Calculated properties

## In2AsP under −1% strain
golden rule with model ε(q) on k·p from HSE with spin-orbit coupling, exact exchange interpolated by composition results
log10 of the direct electron-electron-hole Auger recombination coefficient: -30.03 cm⁶/s
base-10 logarithm of the direct hole Auger coefficient: -28.44 cm⁶/s

## Ga3InAs4 at +1.2% strain
golden rule with model ε(q) on k·p from HSE with spin-orbit coupling, exact exchange interpolated by composition results
log10 of the direct electron-electron-hole Auger recombination coefficient: -30.56 cm⁶/s

## GaInSb2 at −1.7% strain
golden rule with model ε(q) on k·p from HSE with spin-orbit coupling, exact exchange interpolated by composition results
log10 of the direct electron-electron-hole Auger recombination coefficient: -27.18 cm⁶/s

## GaIn3As3Sb under −1.2% strain
VASP (HSE06, coarse mesh) results
log10 of the direct electron-electron-hole Auger recombination coefficient: -26.28 cm⁶/s
base-10 logarithm of the direct hole Auger coefficient: -26.19 cm⁶/s
intervalley separation from Γ to the lowest X or L valley: 0.512 eV